{"compound": "gas-phase reaction TiF(OH)3 → TiF(OH)2 + OH", "method": "a collision-limit estimate on PBE0-D3(BJ)", "remark": "not checked against measurements", "log10 of an upper bound on the high-pressure rate constant in s⁻¹ (200 °C)": -29.0, "log10 of an upper bound on the high-pressure rate constant in s⁻¹ (300 °C)": -20.8, "log10 of an upper bound on the high-pressure rate constant in s⁻¹ (400 °C)": -15.0}
{"compound": "the gas-phase reaction La(NH2)3 → La(NH2)2 + NH2", "method": "a collision-limit estimate on CCSD(T)//PBE0-D3(BJ)", "remark": "not checked against measurements", "log10 of an upper bound on the high-pressure rate constant in s⁻¹ (200 °C)": -23.9, "log10 of an upper bound on the high-pressure rate constant in s⁻¹ (300 °C)": -16.5, "log10 of an upper bound on the high-pressure rate constant in s⁻¹ (400 °C)": -11.4}
{"compound": "gas-phase reaction Ti(NMe2)2(OH)2 → Ti(NMe2)2(OH) + OH", "method": "a collision-limit estimate on ωB97M(2)//PBE0-D3(BJ)", "remark": "not checked against measurements", "log10 of an upper bound on the high-pressure rate constant in s⁻¹ (200 °C)": -33.9, "log10 of an upper bound on the high-pressure rate constant in s⁻¹ (300 °C)": -24.8, "log10 of an upper bound on the high-pressure rate constant in s⁻¹ (400 °C)": -18.5}
{"compound": "gas-phase reaction ZnMe(iBu) → ZnMe + iBu", "method": "a collision-limit estimate on CCSD(T)//PBE0-D3(BJ)", "remark": "not checked against measurements", "log10 of an upper bound on the high-pressure rate constant in s⁻¹ (200 °C)": -15.3, "log10 of an upper bound on the high-pressure rate constant in s⁻¹ (300 °C)": -9.3, "log10 of an upper bound on the high-pressure rate constant in s⁻¹ (400 °C)": -5.1}
{"compound": "gas-phase reaction TaCpCl4 → TaCpCl3 + Cl", "method": "a collision-limit estimate on PBE0-D3(BJ)", "remark": "not checked against measurements", "log10 of an upper bound on the high-pressure rate constant in s⁻¹ (200 °C)": -17.2, "log10 of an upper bound on the high-pressure rate constant in s⁻¹ (300 °C)": -11.0, "log10 of an upper bound on the high-pressure rate constant in s⁻¹ (400 °C)": -6.7}
{"compound": "gas-phase reaction SbEt3 → SbEt2 + Et", "method": "a collision-limit estimate on ωB97M-V//PBE0-D3(BJ)", "remark": "not checked against measurements", "log10 of an upper bound on the high-pressure rate constant in s⁻¹ (200 °C)": -5.6, "log10 of an upper bound on the high-pressure rate constant in s⁻¹ (300 °C)": -1.1, "log10 of an upper bound on the high-pressure rate constant in s⁻¹ (400 °C)": 2.1}
{"compound": "gas-phase reaction Ir(C5Me5)(C2H4)2 → Ir(C5Me5)(C2H4) + C2H4", "method": "a collision-limit estimate on ωB97M-V//PBE0-D3(BJ)", "remark": "not checked against measurements", "log10 of an upper bound on the high-pressure rate constant in s⁻¹ (200 °C)": -2.9, "log10 of an upper bound on the high-pressure rate constant in s⁻¹ (300 °C)": 0.9, "log10 of an upper bound on the high-pressure rate constant in s⁻¹ (400 °C)": 3.5}
{"compound": "gas-phase reaction B(OSiMe3)3 → B(OSiMe3)2 + OSiMe3", "method": "a collision-limit estimate on PBE0-D3(BJ)", "remark": "not checked against measurements", "log10 of an upper bound on the high-pressure rate constant in s⁻¹ (200 °C)": -45.3, "log10 of an upper bound on the high-pressure rate constant in s⁻¹ (300 °C)": -33.6, "log10 of an upper bound on the high-pressure rate constant in s⁻¹ (400 °C)": -25.3}
{"compound": "the gas-phase reaction Rh(allyl)(CO)3 → Rh(CO)3 + allyl", "method": "a collision-limit estimate on r2SCAN-D4//PBE0-D3(BJ)", "remark": "not checked against measurements", "log10 of an upper bound on the high-pressure rate constant in s⁻¹ (200 °C)": -3.8, "log10 of an upper bound on the high-pressure rate constant in s⁻¹ (300 °C)": 0.4, "log10 of an upper bound on the high-pressure rate constant in s⁻¹ (400 °C)": 3.3}
{"compound": "the gas-phase reaction SnMe3(CH2SiMe3) → SnMe3 + CH2SiMe3", "method": "a collision-limit estimate on CCSD(T)//PBE0-D3(BJ)", "remark": "not checked against measurements", "log10 of an upper bound on the high-pressure rate constant in s⁻¹ (200 °C)": -13.0, "log10 of an upper bound on the high-pressure rate constant in s⁻¹ (300 °C)": -7.2, "log10 of an upper bound on the high-pressure rate constant in s⁻¹ (400 °C)": -3.2}
{"compound": "gas-phase reaction S(NEt2)2 → S(NEt2) + NEt2", "method": "a collision-limit estimate on ωB97M(2)//PBE0-D3(BJ)", "remark": "not checked against measurements", "log10 of an upper bound on the high-pressure rate constant in s⁻¹ (200 °C)": -1.7, "log10 of an upper bound on the high-pressure rate constant in s⁻¹ (300 °C)": 2.1, "log10 of an upper bound on the high-pressure rate constant in s⁻¹ (400 °C)": 4.8}
{"compound": "gas-phase reaction GeF2(OH)2 → GeF(OH)2 + F", "method": "a collision-limit estimate on r2SCAN-D4//PBE0-D3(BJ)", "remark": "not checked against measurements", "log10 of an upper bound on the high-pressure rate constant in s⁻¹ (200 °C)": -39.5, "log10 of an upper bound on the high-pressure rate constant in s⁻¹ (300 °C)": -29.6, "log10 of an upper bound on the high-pressure rate constant in s⁻¹ (400 °C)": -22.6}
{"compound": "gas-phase reaction Sc(vinyl)3 → Sc(vinyl)2 + vinyl", "method": "a collision-limit estimate on r2SCAN-D4//PBE0-D3(BJ)", "remark": "not checked against measurements", "log10 of an upper bound on the high-pressure rate constant in s⁻¹ (200 °C)": -17.6, "log10 of an upper bound on the high-pressure rate constant in s⁻¹ (300 °C)": -11.2, "log10 of an upper bound on the high-pressure rate constant in s⁻¹ (400 °C)": -6.8}
{"compound": "gas-phase reaction V(CF3)Cl3 → VCl3 + CF3", "method": "a collision-limit estimate on ωB97M(2)//PBE0-D3(BJ)", "remark": "not checked against measurements", "log10 of an upper bound on the high-pressure rate constant in s⁻¹ (200 °C)": -0.1, "log10 of an upper bound on the high-pressure rate constant in s⁻¹ (300 °C)": 3.3, "log10 of an upper bound on the high-pressure rate constant in s⁻¹ (400 °C)": 5.6}
{"compound": "gas-phase reaction Ge(NMe2)3(OiPr) → Ge(NMe2)3 + OiPr", "method": "a collision-limit estimate on CCSD(T)//PBE0-D3(BJ)", "remark": "not checked against measurements", "log10 of an upper bound on the high-pressure rate constant in s⁻¹ (200 °C)": -23.7, "log10 of an upper bound on the high-pressure rate constant in s⁻¹ (300 °C)": -16.0, "log10 of an upper bound on the high-pressure rate constant in s⁻¹ (400 °C)": -10.6}
{"compound": "gas-phase reaction Zr(NMe2)3(Me-amd) → Zr(NMe2)3 + Me-amd", "system": "Me-amd: N,N'-dimethylacetamidinato", "method": "a collision-limit estimate on r2SCAN-D4//PBE0-D3(BJ)", "remark": "not checked against measurements", "log10 of an upper bound on the high-pressure rate constant in s⁻¹ (200 °C)": -26.0, "log10 of an upper bound on the high-pressure rate constant in s⁻¹ (300 °C)": -18.0, "log10 of an upper bound on the high-pressure rate constant in s⁻¹ (400 °C)": -12.4}
{"compound": "gas-phase reaction PH2Et → PH2 + Et", "method": "a collision-limit estimate on PBE0-D3(BJ)", "remark": "not checked against measurements", "log10 of an upper bound on the high-pressure rate constant in s⁻¹ (200 °C)": -12.0, "log10 of an upper bound on the high-pressure rate constant in s⁻¹ (300 °C)": -6.5, "log10 of an upper bound on the high-pressure rate constant in s⁻¹ (400 °C)": -2.7}
{"compound": "the gas-phase reaction AlCl3(PH3) → AlCl3 + PH3", "method": "a collision-limit estimate on PBE0-D3(BJ)", "remark": "not checked against measurements", "log10 of an upper bound on the high-pressure rate constant in s⁻¹ (200 °C)": 7.7, "log10 of an upper bound on the high-pressure rate constant in s⁻¹ (300 °C)": 9.4, "log10 of an upper bound on the high-pressure rate constant in s⁻¹ (400 °C)": 10.5}
{"compound": "gas-phase reaction HfCl4(SMe2) → HfCl4 + Me2S", "method": "a collision-limit estimate on CCSD(T)//PBE0-D3(BJ)", "remark": "not checked against measurements", "log10 of an upper bound on the high-pressure rate constant in s⁻¹ (200 °C)": 9.7, "log10 of an upper bound on the high-pressure rate constant in s⁻¹ (300 °C)": 11.1, "log10 of an upper bound on the high-pressure rate constant in s⁻¹ (400 °C)": 12.1}
{"compound": "gas-phase reaction W(NtBu)2(OEt)2 → W(NtBu)2(OEt) + OEt", "method": "a collision-limit estimate on ωB97M(2)//PBE0-D3(BJ)", "remark": "not checked against measurements", "log10 of an upper bound on the high-pressure rate constant in s⁻¹ (200 °C)": -25.7, "log10 of an upper bound on the high-pressure rate constant in s⁻¹ (300 °C)": -17.4, "log10 of an upper bound on the high-pressure rate constant in s⁻¹ (400 °C)": -11.5}
{"compound": "gas-phase reaction [SiMe2]2 → 2 SiMe2", "method": "a collision-limit estimate on r2SCAN-D4//PBE0-D3(BJ)", "remark": "not checked against measurements", "log10 of an upper bound on the high-pressure rate constant in s⁻¹ (200 °C)": -9.0, "log10 of an upper bound on the high-pressure rate constant in s⁻¹ (300 °C)": -4.1, "log10 of an upper bound on the high-pressure rate constant in s⁻¹ (400 °C)": -0.6}
{"compound": "gas-phase reaction SiF3(OSiH3) → SiF2(OSiH3) + F", "method": "a collision-limit estimate on ωB97M-V//PBE0-D3(BJ)", "remark": "not checked against measurements", "log10 of an upper bound on the high-pressure rate constant in s⁻¹ (200 °C)": -58.0, "log10 of an upper bound on the high-pressure rate constant in s⁻¹ (300 °C)": -44.8, "log10 of an upper bound on the high-pressure rate constant in s⁻¹ (400 °C)": -35.6}
{"compound": "gas-phase reaction TiCpEt3 → TiCpEt2 + Et", "method": "a collision-limit estimate on PBE0-D3(BJ)", "remark": "not checked against measurements", "log10 of an upper bound on the high-pressure rate constant in s⁻¹ (200 °C)": -2.0, "log10 of an upper bound on the high-pressure rate constant in s⁻¹ (300 °C)": 1.7, "log10 of an upper bound on the high-pressure rate constant in s⁻¹ (400 °C)": 4.4}
{"compound": "the gas-phase reaction FeCpCl(CO)2 → FeCl(CO)2 + Cp", "method": "a collision-limit estimate on PBE0-D3(BJ)", "remark": "not checked against measurements; a ground state's spin is unsure", "log10 of an upper bound on the high-pressure rate constant in s⁻¹ (200 °C)": -5.0, "log10 of an upper bound on the high-pressure rate constant in s⁻¹ (300 °C)": -0.3, "log10 of an upper bound on the high-pressure rate constant in s⁻¹ (400 °C)": 3.0}